First-principles data

[r2SCAN meta-GGA] alpha-RbN₃: energy spacing of the two uppermost valence bands = 0.20 eV
[r2SCAN meta-GGA] Mg2HfS4 [P4122]: energy spacing of the two uppermost valence bands = 0.00 eV